Relaxed structures from a DFT study of these cases:
- MoCl5 adsorbed on a full inhibitor layer of butylphosphonic acid (bound by BuPO3H2 + OH* → PC4H10O3* + H2O; 3.4 per nm²) on amorphous MoO3 with 4.1 OH per nm² (a model of molybdenum's native oxide)
- the reaction [C4H9O3P]H* + MoCl5 → [C4H9O3P]MoCl4* + HCl at a full inhibitor layer of butylphosphonic acid (bound by BuPO3H2 + OH* → PC4H10O3* + H2O; 3.4 per nm²) on amorphous MoO3 with 4.1 OH per nm² (a model of molybdenum's native oxide)
- the reaction MoCl5 → MoCl4* + Cl* at a full inhibitor layer of butylphosphonic acid (bound by BuPO3H2 + OH* → PC4H10O3* + H2O; 3.4 per nm²) on amorphous MoO3 with 4.1 OH per nm² (a model of molybdenum's native oxide)
- MoCl5 adsorbed on a full inhibitor layer of butylphosphonic acid (bound by BuPO3H2 + OH* → PC4H10O3* + H2O; 3.4 per nm²), less one molecule per cell, on amorphous MoO3 with 4.1 OH per nm² (a model of molybdenum's native oxide)
- the reaction O-H* + MoCl5 → O-MoCl4* + HCl at a full inhibitor layer of butylphosphonic acid (bound by BuPO3H2 + OH* → PC4H10O3* + H2O; 3.4 per nm²), less one molecule per cell, on amorphous MoO3 with 4.1 OH per nm² (a model of molybdenum's native oxide)
- the reaction MoCl5 → MoCl4* + Cl* at a full inhibitor layer of butylphosphonic acid (bound by BuPO3H2 + OH* → PC4H10O3* + H2O; 3.4 per nm²), less one molecule per cell, on amorphous MoO3 with 4.1 OH per nm² (a model of molybdenum's native oxide)
- the reaction [C4H9O3P]H* + MoCl5 → [C4H9O3P]MoCl4* + HCl at a full inhibitor layer of butylphosphonic acid (bound by BuPO3H2 + OH* → PC4H10O3* + H2O; 3.4 per nm²), less one molecule per cell, on amorphous MoO3 with 4.1 OH per nm² (a model of molybdenum's native oxide)

They can include metastable forms and reference structures, such as a clean host or a free molecule. Learned potentials proposed many of the starting structures, and made any amorphous part.

A slab (C20Cl5H51Mo25O85P5, net moment 1 μB), relaxed in r2SCAN+rVV10 with the first 43 atoms held:
191
Lattice="13 0 0 -6.5 11.2583 0 0 0 32.5" pbc="T T F"
O -2.151 4.494 6
O -0.95 9.185 7.229
O 8.567 1.091 7.396
Mo -2.117 4.834 7.626
O -1.539 6.527 7.747
O 6.435 5.624 7.984
O 9.152 5.327 8.115
O -0.499 4.087 8.322
O 10.257 3.019 8.43
O 5.813 8.746 8.506
O 2.169 2.164 8.592
O 3.189 4.625 8.637
Mo -1.074 8.255 8.609
O 0.763 7.199 8.722
Mo 8.963 1.84 8.828
O 2.924 8.847 8.979
O 7.749 3.328 9.081
Mo 7.602 5.463 9.164
O -2.623 8.65 9.317
O 4.824 2.537 9.488
Mo 2.947 3.269 9.6
O 0.022 9.267 9.84
O 9.829 0.616 9.915
O -0.38 1.605 9.937
O 7.693 7.056 9.885
Mo 1.635 8.255 9.87
Mo -0.291 3.282 9.985
O -5.095 9.765 10.029
O 7.378 1.193 10.089
Mo 6.277 8.704 10.109
O -2.503 11.09 10.23
Mo 6.331 2.698 10.397
O 1.331 3.843 10.587
O 6.424 4.612 10.554
O -1.199 6.78 10.633
O 5.244 7.024 10.683
O 5.21 9.742 10.908
Mo -3.538 9.984 10.949
O 9.081 5.018 10.977
O -1.529 3.874 11.064
O 2.178 7.141 11.236
O 3.85 4.557 11.278
O 2.118 9.838 11.312
O 2.982 2.064 11.453
O 9.073 2.421 11.609
Mo 9.024 0.254 11.655
Mo 4.957 5.725 11.853
O -2.667 8.613 12
O 6.023 2.51 12.067
Mo 9.694 3.979 12.249
Mo -1.488 7.234 12.264
O -4.118 10.878 12.343
O 7.111 8.248 12.401
O 10.324 0.185 12.695
O 0.229 7.643 12.776
O 7.59 0.592 12.949
O -2.144 5.768 12.927
O 1.617 5.138 13.009
Mo 2.689 1.645 13.125
O 6.158 5.117 13.071
O 3.887 6.54 13.092
Mo 1.95 6.764 13.116
O 0.847 1.892 13.239
O 4.655 0.771 13.344
O 11.202 2.993 13.266
O 8.758 4.194 13.701
Mo 6.219 1.276 13.955
O 3.279 2.985 13.961
Mo 7.083 8.414 14.132
O 2.566 8.384 14.291
Mo -0.511 2.55 14.42
O 6.27 2.991 14.645
O -1.726 8.026 14.597
O 6.109 9.851 14.613
O -4.299 8.553 14.736
O 6.454 6.887 14.849
O 2.587 0.456 14.862
Mo 6.289 4.878 15.012
O 1.199 6.606 15.01
O 0.334 3.846 15.07
H -0.341 8.677 15.113
O 6.35 0.412 15.419
O -0.62 1.11 15.494
O -3.124 5.9 15.481
P 1.675 8.009 15.498
O 0.469 8.977 15.627
O 10.934 3.324 15.753
O 4.846 4.981 15.839
O 3.644 10.74 15.818
Mo -2.705 7.633 16.022
O 7.578 4.827 16.216
Mo 9.584 4.235 16.324
Mo 5.271 10.562 16.317
Mo 2.24 0.54 16.594
O 8.531 2.557 16.662
O -2.832 9.622 16.722
H -0.292 10.756 16.85
H 9.025 0.001 16.871
O 1.81 2.134 16.887
O 5.334 8.972 16.954
O -5.636 10.788 16.965
H 2.983 6.935 17.067
C 2.491 7.916 17.065
H 3.292 8.654 17.065
O -1.538 7.353 17.201
O 8.691 7.425 17.276
H 0.76 4.49 17.438
O 8.391 0.232 17.604
H 5.926 1.883 17.573
H 5.859 7.557 17.714
O -0.607 10.418 17.725
O 3.687 0.428 17.928
P 8.234 1.744 17.931
O 10.002 4.62 17.893
P -2.127 10.276 17.924
O 11.43 0.18 18.038
H -0.309 2.429 18.074
O 6.399 6.896 18.208
H 0.7 7.45 18.18
C 1.577 8.092 18.279
H 1.209 9.117 18.305
C 6.561 2.004 18.456
H 6.574 4.179 18.501
C 0.755 4.792 18.488
P 7.822 7.492 18.541
H 4.221 3.495 18.585
H 1.57 5.498 18.638
H -0.188 5.312 18.681
O 9.195 2.187 19.048
H 6.332 1.183 19.14
C 6.292 3.341 19.146
O 7.72 8.906 19.064
C -0.181 2.566 19.151
H 1.889 3.12 19.213
H 1.062 0.789 19.393
C 0.916 3.588 19.397
P 11.824 0.051 19.549
H -1.134 2.948 19.532
C 4.813 3.462 19.507
H 8.324 5.372 19.482
H 2.859 6.836 19.472
H -1.826 8.548 19.47
H 6.614 9.426 19.523
C -2.294 9.537 19.517
H 9.695 1.484 19.581
C 2.308 7.775 19.579
H -3.367 9.404 19.676
C 0.141 1.22 19.802
H 4.828 5.6 19.845
C 8.45 6.406 19.811
H 3.062 8.544 19.777
H -3.471 6.569 19.89
O 5.687 9.874 19.913
H 4.499 2.557 20.04
H 6.902 3.402 20.052
O 10.581 0.482 20.35
C 4.524 4.687 20.361
H 4.554 0.19 20.487
H 0.908 3.89 20.451
H 0.557 6.929 20.528
H -0.572 10.355 20.535
H 3.461 4.764 20.597
C -1.659 10.399 20.62
C 1.337 7.664 20.746
H 0.285 1.317 20.881
H 0.855 8.624 20.95
H 6.666 6.584 21.018
C 7.751 6.646 21.152
H 5.072 4.637 21.306
H 7.956 7.665 21.496
H -4.255 9.892 21.577
Cl 7.874 0.861 21.738
H 1.841 7.355 21.662
H 7.989 4.629 21.865
C -2.11 9.943 22.007
Cl 10.499 2.88 22.051
H -1.963 8.861 22.096
C 8.189 5.648 22.216
H 2.81 0.138 22.301
H 9.276 5.709 22.343
C -3.558 10.311 22.308
Cl 3.43 9.646 22.4
Mo 10.104 0.65 22.466
H -1.452 10.405 22.748
Cl 12.337 0.361 23.084
H -3.865 9.95 23.29
H 6.411 5.802 23.446
C 7.495 5.884 23.549
H 7.713 6.883 23.933
H 7.816 5.158 24.297
Cl 9.478 0.974 24.608

A slab (C20Cl5H51Mo25O85P5, net moment 0.5 μB), relaxed in r2SCAN+rVV10 with the first 43 atoms held:
191
Lattice="13 0 0 -6.5 11.2583 0 0 0 32.5" pbc="T T F"
O -2.151 4.494 6
O -0.95 9.185 7.229
O 8.567 1.091 7.396
Mo -2.117 4.834 7.626
O -1.539 6.527 7.747
O 6.435 5.624 7.984
O 9.152 5.327 8.115
O -0.499 4.087 8.322
O 10.257 3.019 8.43
O 5.813 8.746 8.506
O 2.169 2.164 8.592
O 3.189 4.625 8.637
Mo -1.074 8.255 8.609
O 0.763 7.199 8.722
Mo 8.963 1.84 8.828
O 2.924 8.847 8.979
O 7.749 3.328 9.081
Mo 7.602 5.463 9.164
O -2.623 8.65 9.317
O 4.824 2.537 9.488
Mo 2.947 3.269 9.6
O 0.022 9.267 9.84
O 9.829 0.616 9.915
O -0.38 1.605 9.937
O 7.693 7.056 9.885
Mo 1.635 8.255 9.87
Mo -0.291 3.282 9.985
O -5.095 9.765 10.029
O 7.378 1.193 10.089
Mo 6.277 8.704 10.109
O -2.503 11.09 10.23
Mo 6.331 2.698 10.397
O 1.331 3.843 10.587
O 6.424 4.612 10.554
O -1.199 6.78 10.633
O 5.244 7.024 10.683
O 5.21 9.742 10.908
Mo -3.538 9.984 10.949
O 9.081 5.018 10.977
O -1.529 3.874 11.064
O 2.178 7.141 11.236
O 3.85 4.557 11.278
O 2.118 9.838 11.312
O 2.944 2.059 11.449
O 9.085 2.431 11.627
Mo 9.017 0.251 11.656
Mo 4.946 5.733 11.849
O -2.675 8.611 12
O 6.025 2.518 12.067
Mo 9.728 3.982 12.245
Mo -1.48 7.246 12.262
O -4.118 10.864 12.352
O 7.069 8.306 12.467
O 10.31 0.176 12.704
O 0.227 7.663 12.78
O 7.576 0.585 12.946
O -2.123 5.778 12.933
O 1.564 5.13 12.969
O 6.202 5.123 13.049
Mo 2.671 1.63 13.123
O 3.88 6.512 13.089
Mo 1.923 6.747 13.11
O 4.623 0.765 13.294
O 0.823 1.81 13.27
O 11.244 2.992 13.287
O 8.851 4.169 13.754
Mo 6.183 1.241 13.942
O 3.248 2.987 13.942
Mo 7.046 8.436 14.201
O 2.57 8.376 14.288
Mo -0.492 2.529 14.467
O 6.212 2.963 14.648
O -1.667 8.11 14.585
O -4.324 8.566 14.807
O 6.091 9.865 14.751
O 2.597 0.5 14.919
Mo 6.191 4.852 14.941
O 6.387 6.905 14.856
O 1.232 6.569 15.02
O 0.442 3.786 15.066
H -0.117 8.785 15.334
O 6.257 0.333 15.374
O -3.178 6.017 15.424
O -0.65 1.127 15.602
P 1.819 7.911 15.553
O 4.733 4.991 15.739
O -1.97 3.471 15.763
O 0.669 8.901 15.92
Mo -2.665 7.714 15.971
O 3.674 10.61 16.017
Mo 9.556 4.281 16.157
O 7.489 4.875 16.155
O 8.573 2.574 16.388
Mo 5.313 10.577 16.489
Mo 2.317 0.595 16.662
H 3.85 7.732 16.708
O -2.771 9.687 16.727
H 8.859 0.081 16.84
O 1.895 2.187 16.986
C 2.804 7.591 16.994
H 2.67 6.515 17.147
O -5.54 10.847 17.104
O -1.515 7.417 17.166
O 5.526 9.021 17.176
H -0.075 10.684 17.194
H 5.755 1.967 17.283
H 0.183 4.994 17.254
O -4.248 7.476 17.376
O 8.155 0.383 17.463
H 6.98 5.674 17.537
P 8.107 1.934 17.74
H 6.426 3.496 17.808
O 9.752 4.683 17.769
H -0.46 2.686 17.946
O 3.798 0.463 17.965
C 6.413 2.423 18.026
P -2.103 10.275 17.987
O -0.565 10.309 17.954
H 2.623 9.433 18.109
O 11.498 0.189 18.216
C 0.133 5.266 18.312
O 6.772 6.232 18.319
C 2.478 8.364 18.274
H -0.898 5.552 18.531
H 0.753 6.148 18.464
H 1.421 8.235 18.526
H 6.603 8.854 18.513
P 7.953 7.221 18.631
H 3.942 2.935 18.845
O 8.935 2.354 18.904
C -0.411 2.945 19.007
H 1.57 3.784 18.95
H 3.376 5.765 19.047
C 0.553 4.105 19.194
H 4.411 8.076 19.169
O 7.278 8.525 19.152
H -1.417 3.271 19.294
H -2.246 8.411 19.346
C 3.363 7.913 19.436
H 0.912 1.262 19.456
C 5.891 2.241 19.451
C -2.491 9.463 19.508
H 5.675 1.188 19.64
H 4.955 4.152 19.597
H -3.578 9.541 19.612
P 11.697 0.485 19.732
H 9.759 1.589 19.687
C 4.649 3.102 19.666
H -3.075 6.427 19.662
C -0.018 1.712 19.819
H 8.307 4.524 19.861
C 3.172 6.465 19.861
C 8.904 6.594 20.017
H -0.322 7.619 20.1
H 6.666 2.534 20.164
H 0.559 4.406 20.249
H 2.154 6.28 20.209
H 0.292 10.051 20.19
O 10.378 1.007 20.305
H 3.163 8.571 20.286
O 5.571 10.48 20.519
C 8.357 5.3 20.628
H 3.852 6.219 20.677
H -4.074 7.39 20.768
C -1.802 10 20.778
H -1.934 11.083 20.837
H 0.13 1.954 20.874
H 3.537 1.844 21.045
C 3.96 2.851 20.998
H 7.339 5.465 20.992
C -0.336 9.621 20.974
C -0.116 8.116 21.052
H 3.142 3.556 21.156
H 0.917 7.89 21.319
H 10.257 4.645 21.385
H -2.374 9.592 21.615
H 8.668 2.727 21.665
H 4.658 2.959 21.832
C 9.243 4.813 21.768
H -0.761 7.663 21.811
Cl 5.908 7.757 21.871
H -0.009 10.08 21.912
Cl -4.938 10.28 22.069
C 8.713 3.533 22.4
H 9.323 5.6 22.527
Mo 5.78 9.982 22.486
Cl 3.487 9.834 22.599
H 7.707 3.686 22.801
Cl 12.109 0.969 23.068
H 9.352 3.197 23.216
Cl 6.154 9.445 24.648

A slab (C20H51Mo24O85P5), relaxed in r2SCAN+rVV10 with the first 43 atoms held:
185
Lattice="13 0 0 -6.5 11.2583 0 0 0 32.5" pbc="T T F"
O -2.151 4.494 6
O -0.95 9.185 7.229
O 8.567 1.091 7.396
Mo -2.117 4.834 7.626
O -1.539 6.527 7.747
O 6.435 5.624 7.984
O 9.152 5.327 8.115
O -0.499 4.087 8.322
O 10.257 3.019 8.43
O 5.813 8.746 8.506
O 2.169 2.164 8.592
O 3.189 4.625 8.637
Mo -1.074 8.255 8.609
O 0.763 7.199 8.722
Mo 8.963 1.84 8.828
O 2.924 8.847 8.979
O 7.749 3.328 9.081
Mo 7.602 5.463 9.164
O -2.623 8.65 9.317
O 4.824 2.537 9.488
Mo 2.947 3.269 9.6
O 0.022 9.267 9.84
O 9.829 0.616 9.915
O -0.38 1.605 9.937
O 7.693 7.056 9.885
Mo 1.635 8.255 9.87
Mo -0.291 3.282 9.985
O -5.095 9.765 10.029
O 7.378 1.193 10.089
Mo 6.277 8.704 10.109
O -2.503 11.09 10.23
Mo 6.331 2.698 10.397
O 1.331 3.843 10.587
O 6.424 4.612 10.554
O -1.199 6.78 10.633
O 5.244 7.024 10.683
O 5.21 9.742 10.908
Mo -3.538 9.984 10.949
O 9.081 5.018 10.977
O -1.529 3.874 11.064
O 2.178 7.141 11.236
O 3.85 4.557 11.278
O 2.118 9.838 11.312
O 2.997 2.06 11.439
O 9.078 2.417 11.613
Mo 9.027 0.253 11.655
Mo 4.956 5.724 11.853
O -2.665 8.613 12.001
O 6.022 2.504 12.066
Mo 9.693 3.979 12.249
Mo -1.497 7.226 12.266
O 7.125 8.239 12.394
O -4.103 10.883 12.35
O 10.327 0.182 12.694
O 0.222 7.615 12.785
O 7.59 0.589 12.947
O -2.165 5.762 12.922
O 1.58 5.122 12.981
Mo 2.726 1.684 13.124
O 6.156 5.107 13.065
O 3.879 6.535 13.099
Mo 1.945 6.742 13.102
O 0.882 1.957 13.218
O 11.224 3.029 13.28
O 4.642 0.773 13.365
O 8.735 4.174 13.688
O 3.331 3.054 13.896
Mo 6.223 1.257 13.967
Mo 7.096 8.4 14.125
O 2.493 8.431 14.233
Mo -0.472 2.581 14.416
O -1.724 7.963 14.58
O 6.115 9.834 14.606
O 6.286 2.97 14.656
O -4.288 8.518 14.738
O 6.451 6.88 14.838
O 2.579 0.627 14.955
Mo 6.304 4.864 15.005
O 1.27 6.566 15.018
O 0.353 3.864 15.114
H -0.363 8.613 15.143
O 6.354 0.372 15.413
O -0.507 1.104 15.448
O -3.128 5.838 15.503
P 1.681 7.998 15.472
O 0.436 8.898 15.683
O 10.945 3.257 15.775
O 4.864 4.969 15.84
O 3.656 10.835 15.753
Mo -2.689 7.561 16.011
O 7.591 4.825 16.204
Mo 5.269 10.623 16.261
Mo 9.585 4.152 16.355
Mo 2.22 0.572 16.688
O 8.511 2.557 16.725
H 3.529 7.437 16.71
O -2.769 9.557 16.691
H 8.9 0.124 16.85
C 2.618 7.988 16.96
O 5.281 9.069 16.987
O -5.589 10.721 16.968
H -0.206 10.661 16.959
H 2.914 9.028 17.115
O 1.715 2.103 17.171
O -1.503 7.283 17.172
O 8.714 7.418 17.308
H 5.838 1.917 17.396
O 8.293 0.267 17.611
H 5.831 7.683 17.633
O -0.577 10.327 17.806
O 11.524 0.357 17.931
O 10.007 4.551 17.92
P -2.109 10.181 17.922
O 3.701 0.331 17.967
P 8.122 1.781 18.029
H 1.758 6.373 18.117
O 6.339 6.954 18.076
H 4.057 3.591 18.237
H 6.488 4.232 18.193
C 1.99 7.435 18.239
C 6.384 2.078 18.33
H -0.735 2.91 18.425
H 1.047 7.95 18.448
P 7.764 7.464 18.505
H -0.687 5.525 18.708
C 6.114 3.479 18.889
H 6.057 1.31 19.034
H 3.938 7.18 19.106
O 7.693 8.853 19.109
O 8.928 2.139 19.231
C 4.633 3.75 19.155
H 8.324 5.295 19.287
H -1.971 8.341 19.348
H 4.529 4.814 19.395
C 2.987 7.648 19.38
H 6.69 9.49 19.446
P 11.774 0.176 19.461
H 0.867 1.31 19.474
C -0.668 2.859 19.516
H 1.141 4.022 19.527
H 3.197 8.719 19.47
C -2.302 9.375 19.488
C 8.289 6.287 19.739
H -3.374 9.358 19.702
H 9.817 1.114 19.816
H 6.677 3.598 19.821
C -0.542 5.353 19.775
O 5.773 10.058 19.844
C -0.112 1.493 19.927
H -1.691 2.964 19.892
H 4 1.858 20.018
C 0.165 4.029 20.025
H -3.675 6.538 19.99
O 10.431 0.379 20.198
H -1.532 5.348 20.241
H 0.02 6.195 20.179
C 4.053 2.913 20.288
H 3.04 3.232 20.537
H -0.445 9.905 20.465
H -1.674 11.156 20.549
C -1.516 10.075 20.608
H 2.347 6.029 20.682
H 6.382 6.008 20.696
C 2.532 7.106 20.725
H 0.01 1.426 21.014
C 7.403 6.284 20.983
H 0.356 3.904 21.098
H 1.61 7.59 21.057
H 4.663 3.003 21.193
H 7.342 7.293 21.405
H 3.291 7.287 21.488
H -2.287 7.49 21.55
H 8.044 4.321 21.586
C 7.917 5.311 22.038
C -1.95 9.596 21.992
H -0.653 7.859 22.094
H -3.013 9.825 22.13
C -1.707 8.113 22.233
H 8.916 5.626 22.36
H -1.408 10.182 22.741
H 5.995 4.878 22.938
C 6.988 5.221 23.24
H -1.987 7.829 23.249
H 6.866 6.196 23.717
H 7.367 4.526 23.99

A slab (C20H51Mo24O85P5), relaxed in r2SCAN+rVV10 with the first 43 atoms held:
185
Lattice="13 0 0 -6.5 11.2583 0 0 0 32.5" pbc="T T F"
O -2.151 4.494 6
O -0.95 9.185 7.229
O 8.567 1.091 7.396
Mo -2.117 4.834 7.626
O -1.539 6.527 7.747
O 6.435 5.624 7.984
O 9.152 5.327 8.115
O -0.499 4.087 8.322
O 10.257 3.019 8.43
O 5.813 8.746 8.506
O 2.169 2.164 8.592
O 3.189 4.625 8.637
Mo -1.074 8.255 8.609
O 0.763 7.199 8.722
Mo 8.963 1.84 8.828
O 2.924 8.847 8.979
O 7.749 3.328 9.081
Mo 7.602 5.463 9.164
O -2.623 8.65 9.317
O 4.824 2.537 9.488
Mo 2.947 3.269 9.6
O 0.022 9.267 9.84
O 9.829 0.616 9.915
O -0.38 1.605 9.937
O 7.693 7.056 9.885
Mo 1.635 8.255 9.87
Mo -0.291 3.282 9.985
O -5.095 9.765 10.029
O 7.378 1.193 10.089
Mo 6.277 8.704 10.109
O -2.503 11.09 10.23
Mo 6.331 2.698 10.397
O 1.331 3.843 10.587
O 6.424 4.612 10.554
O -1.199 6.78 10.633
O 5.244 7.024 10.683
O 5.21 9.742 10.908
Mo -3.538 9.984 10.949
O 9.081 5.018 10.977
O -1.529 3.874 11.064
O 2.178 7.141 11.236
O 3.85 4.557 11.278
O 2.118 9.838 11.312
O 2.987 2.062 11.448
O 9.076 2.422 11.625
Mo 9.026 0.254 11.654
Mo 4.958 5.723 11.854
O -2.663 8.617 12.003
O 6.02 2.501 12.066
Mo 9.691 3.988 12.256
Mo -1.484 7.24 12.263
O -4.11 10.879 12.348
O 7.12 8.237 12.39
O 10.323 0.176 12.699
O 0.233 7.658 12.768
O 7.581 0.579 12.937
O -2.148 5.78 12.931
O 1.612 5.124 12.977
Mo 2.696 1.664 13.125
O 6.151 5.103 13.073
O 3.881 6.539 13.085
Mo 1.94 6.749 13.11
O 0.847 1.908 13.209
O 11.215 3.035 13.28
O 4.637 0.779 13.373
O 8.735 4.213 13.691
O 3.282 3.022 13.933
Mo 6.223 1.258 13.96
Mo 7.087 8.403 14.121
Mo -0.495 2.546 14.414
O 2.555 8.288 14.365
O -1.722 8.029 14.612
O 6.056 9.807 14.593
O 6.311 2.965 14.657
O -4.298 8.574 14.726
O 6.488 6.872 14.841
O 2.538 0.553 14.91
Mo 6.333 4.86 15.01
O 1.11 6.535 14.975
O 0.382 3.796 15.111
H -0.333 8.661 15.173
O 6.367 0.371 15.407
O 12.372 1.069 15.435
O -3.135 5.905 15.515
P 1.633 7.884 15.545
O 0.477 8.903 15.715
O 10.965 3.326 15.766
O 4.888 4.963 15.837
O 3.574 10.735 15.76
Mo -2.716 7.636 16.023
O 7.606 4.831 16.228
Mo 5.193 10.553 16.252
Mo 9.623 4.222 16.379
Mo 2.167 0.533 16.641
O -2.829 9.642 16.697
O 8.577 2.61 16.756
H 8.902 0.147 16.883
O -5.659 10.702 16.94
H -0.284 10.787 16.887
H 3.471 8.021 16.978
O 5.237 8.991 16.966
O 1.654 2.079 17.054
C 2.447 7.661 17.107
H 2.51 6.575 17.243
O -1.557 7.368 17.217
O 8.658 7.491 17.286
H 5.903 2.011 17.387
O 8.316 0.333 17.649
H 5.82 7.62 17.689
O -0.624 10.44 17.749
O 11.437 0.274 17.932
O 10.085 4.624 17.933
H 0.277 5.044 17.895
P -2.146 10.281 17.913
O 3.639 0.416 17.956
P 8.167 1.847 18.057
H 1.663 9.407 18.102
H -0.554 2.687 18.221
O 6.35 6.939 18.172
C 6.426 2.116 18.342
H 4.042 3.567 18.335
C 1.779 8.344 18.302
H 6.39 4.287 18.409
H 0.768 7.947 18.435
P 7.774 7.507 18.536
H 6.102 1.285 18.974
C 6.078 3.437 19.023
C 0.301 5.133 18.985
O 7.673 8.888 19.149
O 8.968 2.203 19.264
C -0.431 2.744 19.307
H 1.592 3.436 19.271
C 4.578 3.539 19.29
H 8.352 5.343 19.312
H -0.677 5.504 19.302
H 1.048 5.882 19.25
H 0.916 1.04 19.429
H -1.846 8.511 19.409
H 3.598 8.584 19.423
P 11.729 0.132 19.455
C -2.312 9.499 19.489
H 6.587 9.492 19.5
C 0.621 3.793 19.629
H 4.576 5.676 19.627
C 2.598 8.166 19.573
H -3.384 9.363 19.649
H -1.401 3.047 19.715
C 8.403 6.347 19.739
H 9.832 1.19 19.841
C -0.044 1.365 19.844
H 4.239 2.631 19.802
H 2.74 7.101 19.778
H -3.53 6.563 19.865
O 5.659 9.988 19.861
H 6.628 3.507 19.967
C 4.233 4.764 20.121
O 10.434 0.438 20.233
H 3.158 4.847 20.286
H -0.589 10.356 20.466
H 4.464 0.096 20.574
H 1.816 9.909 20.587
C -1.67 10.322 20.615
H 0.707 3.905 20.717
C 1.936 8.838 20.767
H 0.062 1.373 20.934
H 6.607 6.184 20.914
H 0.948 8.408 20.959
H 4.715 4.717 21.102
C 7.667 6.399 21.076
H 7.716 7.41 21.492
H 8.223 4.397 21.634
H 2.536 8.724 21.671
H -4.135 9.445 21.658
H -1.727 8.67 21.992
C -1.996 9.733 21.987
C 8.245 5.401 22.073
H 9.303 5.633 22.241
C -3.458 9.906 22.38
H -3.716 10.967 22.441
H -1.356 10.214 22.732
H 6.444 5.153 23.254
C 7.496 5.41 23.398
H -3.661 9.459 23.354
H 7.532 6.398 23.862
H 7.92 4.693 24.104
